compound  symmetry  method  remark  average electron effective mass [mₑ]
rhombohedral O6 Pb1 Sc2 Zr1  No. 146  DFT-HSE06  -  1.12
monoclinic Ba1 C2 O6 Sr1  No. 6  DFT-r2SCAN  doubtful  1.43
HfGeO4  P-421m  r²SCAN+rVV10  -  0.48
cubic Cs2 Ir1 O6 Rb1  No. 225  TASK  -  2.12
orthorhombic Bi4 O4 S1 Te1  No. 65  PBEsol+D3  doubtful: the gap is so narrow that the bands may be inverted  0.15
Ba6ZrS8  Fm-3m  DFT-r2SCAN  -  0.62
Cd2Zn4Se4STe  P1  SCAN+rVV10  -  0.12
tetragonal ordered CdS0.6Te0.4  No. 119  DFT-PBEsol  -  0.07
orthorhombic Ge3 Si2 Sn1  No. 44  DFT-r2SCAN  -  0.26
orthorhombic K3 Nb1 O9 Ta2  No. 65  DFT-PBEsol  -  0.39
orthorhombic Al6 Mn3 Nb1 V2  No. 44  SCAN+rVV10  -  0.58
monoclinic Ba1 Br2 Sr1 Te1  No. 10  HSE06+D3(BJ)  -  0.52
rhombohedral barium zirconium sulfide  No. 167  r²SCAN+D3(BJ)-ATM  -  0.34
trigonal Ag2 Cs1 K1 Te2  No. 164  DFT-PBEsol  -  0.07
tetragonal Cd1 Na2 O4 Ti1  No. 82  DFT-r2SCAN  -  0.65
Cd2BiSbO6  R-3  DFT-r2SCAN  -  0.35
SrPbSn2O6  R3  DFT (LDA)  -  0.61
rhombohedral Au3 Nb1 S3 Te1  No. 160  DFT-PBEsol  -  0.26
tetragonal Cd1 F4 Rb2  No. 139  r²SCAN+D3(BJ)-ATM  -  0.51
Be2ZnCdS4  Pm  optPBE-vdW  -  0.29
Al4P2AsSb  Pmm2  PBEsol+D3(BJ)-ATM+SOC  -  0.26
orthorhombic barium hexafluorotitanate  No. 67  DFT-r2SCAN  doubtful  5.64
Pb2TeBr2  R-3m  optB88-vdW  -  0.24
orthorhombic Hg1 Mg2 S2 Te2 Zn1  No. 42  DFT-r2SCAN  -  0.17